DFT results

W3MoS2Se6 (space group Pm), [010] axis strained uniaxially by +3%; PBE+D3(BJ); longest distance from W to its first shell of neighbours 2.552 Å; mean transverse strain -0.537 %
TiWO5 (space group Cc), (100) in-plane biaxial strain of +2.4%; PBE; longest distance from W to its first shell of neighbours 2.252 Å; strain normal to the (100) plane -1.123 %
W4S5Se3 (space group Cm), -1% uniaxial strain along [001]; PBE+D3(BJ); longest distance from W to its first shell of neighbours 2.530 Å; mean transverse strain 0.168 %
TaW2MoP4 (space group Pmm2), [100] axis strained uniaxially by +1%; PBE; longest distance from W to its first shell of neighbours 2.502 Å; mean transverse strain -0.245 %
NbWAsP3 (space group Cm), external pressure of 16 GPa; PBEsol; longest distance from W to its first shell of neighbours 2.629 Å; change in volume -7.510 %
HfTa2W2C5 (space group Imm2), +2.4% uniaxial strain along [010]; r²SCAN; longest distance from W to its first shell of neighbours 2.284 Å; mean transverse strain -0.425 %
WNb2ReS8 (space group Pmm2); r2SCAN+D3(BJ); longest distance from W to its first shell of neighbours 2.413 Å
WMoS3Se (space group Cm), -1.5% biaxial strain in the (100) plane; PBE+D3(BJ); longest distance from W to its first shell of neighbours 2.520 Å; strain normal to the (100) plane 0.793 %
ordered WSe0.25S1.75 (space group Cm), (100) in-plane biaxial strain of -1.2%; PBE+D3(BJ); longest distance from W to its first shell of neighbours 2.523 Å; strain normal to the (100) plane 0.422 %
Ti2WGe6 (space group C222), (001) in-plane biaxial strain of +1.5%; r²SCAN; longest distance from W to its first shell of neighbours 2.878 Å; strain normal to the (001) plane -0.509 %
ordered W0.6Mo0.4 (space group Fmmm), (001) in-plane biaxial strain of -2%; PBEsol; longest distance from W to its first shell of neighbours 2.749 Å; strain normal to the (001) plane 1.679 %
TaW3Si8 (space group Pmmm), (001) in-plane biaxial strain of +1%; PBE; longest distance from W to its first shell of neighbours 2.662 Å; strain normal to the (001) plane -0.365 %
W3O8 (space group Cmmm), (001) in-plane biaxial strain of +1.5%; PBE; longest distance from W to its first shell of neighbours 2.171 Å; strain normal to the (001) plane -0.149 %
VWO5 (space group Pmn2_1), (001) in-plane biaxial strain of +2.4%; r²SCAN; longest distance from W to its first shell of neighbours 2.259 Å; strain normal to the (001) plane -1.579 %
ZnWO4 (space group P2/c), -1% biaxial strain in the (100) plane; PBE; longest distance from W to its first shell of neighbours 2.146 Å; strain normal to the (100) plane 0.949 %
ordered W0.25Mo0.75Te2 (space group Imm2), external pressure of 3 GPa; r2SCAN+rVV10; longest distance from W to its first shell of neighbours 2.711 Å; change in volume -6.306 %
WGeSi (space group Cm), [010] axis strained uniaxially by +3%; r²SCAN; longest distance from W to its first shell of neighbours 2.726 Å; mean transverse strain -0.379 %
WMoSSe3 (space group Pmn21), +1% biaxial strain in the (010) plane; PBE+D3(BJ); longest distance from W to its first shell of neighbours 2.536 Å; strain normal to the (010) plane -0.376 %
MgZnW2O8 (space group P2), (001) in-plane biaxial strain of +3%; PBE; longest distance from W to its first shell of neighbours 2.187 Å; strain normal to the (001) plane -2.008 %
TiWMo2Se6Te2 (space group Cm), +0.5% biaxial strain in the (100) plane; PBE+D3(BJ); longest distance from W to its first shell of neighbours 2.737 Å; strain normal to the (100) plane -0.231 %
W2Mo2S3Se5 (space group Pm), (001) in-plane biaxial strain of +1.2%; PBE+D3(BJ); longest distance from W to its first shell of neighbours 2.545 Å; strain normal to the (001) plane -0.455 %
Ti2NbWCo8 (space group Pmm2), (010) in-plane biaxial strain of -1%; PBEsol; longest distance from W to its first shell of neighbours 2.834 Å; strain normal to the (010) plane 0.736 %
NbW6 (space group Fmmm), [100] axis strained uniaxially by -3%; PBEsol; longest distance from W to its first shell of neighbours 3.243 Å; mean transverse strain 0.842 %
ordered W0.75Mo0.25S2 (space group Imm2), [100] axis strained uniaxially by +1%; PBE+D3(BJ); longest distance from W to its first shell of neighbours 2.412 Å; mean transverse strain -0.173 %
MnP-type WP, external pressure of 3 GPa; PBE; longest distance from W to its first shell of neighbours 2.545 Å; change in volume -1.349 %
ZrW3Si4 (space group Pmm2), +0.5% uniaxial strain along [010]; PBEsol; longest distance from W to its first shell of neighbours 2.663 Å; mean transverse strain -0.251 %
ordered W0.5Mo0.5Ni (space group Pmm2); PBEsol; longest distance from W to its first shell of neighbours 2.717 Å
WP2 (space group Cmc2_1), (001) in-plane biaxial strain of +2.4%; PBE; longest distance from W to its first shell of neighbours 2.559 Å; strain normal to the (001) plane -1.580 %
WSn3O8 (space group Pmmm), (100) in-plane biaxial strain of +0.5%; PBEsol; longest distance from W to its first shell of neighbours 2.061 Å; strain normal to the (100) plane -0.407 %
NbW5 (space group Cmmm), external pressure of 12 GPa; PBEsol; longest distance from W to its first shell of neighbours 3.170 Å; change in volume -3.709 %
Ti2VWSi8 (space group C222); r²SCAN; longest distance from W to its first shell of neighbours 2.801 Å
TaW (space group Cmmm), -3% uniaxial strain along [010]; r²SCAN; longest distance from W to its first shell of neighbours 2.815 Å; mean transverse strain 1.183 %